Calculated properties

Formula, Case, Method, Remark, Result
the reaction HCOOH* → CHOH* + O* on Mo(321) precovered with 10.8 F per nm², 1.11 nm² cell, RPBE//rev-vdW-DF2, -, "reverse barrier referenced to the products adsorbed separately 0.73 eV; ETS(covered) − ETS(clean), both relative to the gas phase 0.97 eV"
"surface step Si3H8* → SiH3SiH2* + SiH3* on CoSi(100), cobalt/silicon-terminated, precovered by 0.6 iPr-dad per nm²", "1.56 nm² cell, iPr-dad: 1,4-diisopropyl-1,4-diazabutadiene", r2SCAN+rVV10//rev-vdW-DF2, the same calculation in rev-vdW-DF2 missed its lab check on clean surfaces' barriers; the energy of spin polarization is rev-vdW-DF2's; the slab's lower magnetic state isn't used, reverse barrier referenced to the products adsorbed separately 1.20 eV
H2* → 2 H* on MeCp-precovered Ir(211) (2.2 MeCp nm⁻²), slab cell with a surface area of 1.82 nm², rev-vdW-DF2, "this method missed its lab check on clean surfaces' barriers; the barrier may be too high, as the path starts above the reactants' lowest state; the saddle is mainly another motion than the bond's breaking", reverse barrier referenced to the products adsorbed separately 1.52 eV; TS energy vs. gas-phase reactant 0.39 eV
reaction Si3H8* → SiH3SiH2* + SiH3* on Si-terminated NbSi2(10-12) precovered with 7.8 CH3 per nm², slab cell with a surface area of 1.53 nm², RPBE//rev-vdW-DF2, "the surface itself rearranges; the layer rearranges into a higher form than its reference, and a lower one may exist; the saddle has no imaginary mode on a rigid slab; may include a further rebuilding of the surface; further bonds break past the saddle", reverse barrier referenced to the products adsorbed separately 1.39 eV
CH3OH* → CH2OH* + H* on Rh(111) precovered with 11.9 F/nm², slab cell with a surface area of 1.01 nm², RPBE//rev-vdW-DF2, "includes a transfer of charge that depends on the cell, and is probably overstated; the barrier may be too high, as the path starts above the reactants' lowest state; only an estimate, as no saddle converged", reverse barrier referenced to the products adsorbed separately 1.73 eV
reaction Ru(Me-amd)2(CO)2* → Ru(CH3NC(CH3)NCH2)(Me-amd)(CO)2* + H* on Ru(0001) precovered with 12.6 Si per nm², "1.59 nm² cell, Me-amd: N,N'-dimethylacetamidinate", r2SCAN+rVV10//rev-vdW-DF2, "the same calculation in rev-vdW-DF2 missed its lab check on clean surfaces' barriers; the surface itself rearranges; the layer rearranges into a higher form than its reference, and a lower one may exist; an adsorbed state may be short-lived; the layer has a lower arrangement that the search missed; the search may have missed a lower arrangement of the layer", reverse barrier referenced to the products adsorbed separately 3.68 eV
reaction SiH3CH3* → CH3* + SiH3* on Ru/Si-terminated CsCl-type RuSi(110) precovered with 6.2 CO per nm², slab cell with a surface area of 0.97 nm², rev-vdW-DF2, this method missed its lab check on clean surfaces' barriers; the surface itself rearranges, "reverse barrier referenced to the products adsorbed separately 1.35 eV; TS energy vs. gas-phase reactant 0.47 eV; ETS(covered) − ETS(clean), both relative to the gas phase 0.73 eV"
reaction SiCl* + H* → HCl* + Si* on Si-terminated tetragonal MoSi2(112) precovered with 14.5 O per nm², slab cell with a surface area of 1.24 nm², rev-vdW-DF2, "this method missed its lab check on clean surfaces' barriers; the surface itself rearranges; the layer rearranges into a higher form than its reference, and a lower one may exist; the layer has a lower arrangement that the search missed; the barrier may be too high, as the path starts above the reactants' lowest state; may include a further rebuilding of the surface", reverse barrier referenced to the products adsorbed separately 1.96 eV
"dissociation of adsorbed SiH3Cl into adsorbed SiH2Cl and H on Cl-covered, Si-terminated tetragonal WSi2(112) (8.0 Cl nm⁻²)", slab cell with a surface area of 1.24 nm², r2SCAN+rVV10//rev-vdW-DF2, "the same calculation in rev-vdW-DF2 missed its lab check on clean surfaces' barriers; the surface itself rearranges; the layer rearranges into a lower form than its reference; the layer rearranges into a higher form than its reference, and a lower one may exist; the layer has a lower arrangement that the search missed; may include a further rebuilding of the surface", reverse barrier referenced to the products adsorbed separately 1.57 eV
oxygen transfer to the surface (MoOBr* → MoBr* + O*) on Si-terminated Mo3Si(110) with an initial Si adatom density of 17.7 nm⁻², slab cell with a surface area of 1.35 nm², RPBE//rev-vdW-DF2, the surface itself rearranges; an adsorbed state may be short-lived; the saddle has no imaginary mode on a rigid slab; the search may have missed a lower arrangement of the layer, reverse barrier referenced to the products adsorbed separately 1.41 eV